compound & case & method & remark & vacuum-level shift upon adsorption (vs. the adsorbate-free surface) [eV] \\
\hline
aminated monoclinic HfO2(001), with 3.8 bridging NH2 and 3.8 bridging OH per nm² & reacted HCl (split into Cl (on Hf) and H (on O)), coverage 0.95 per nm² & r²SCAN on r²SCAN+rVV10 geometries & the surface is metastable, as it has a lower form; other products may be lower & 0.53 \\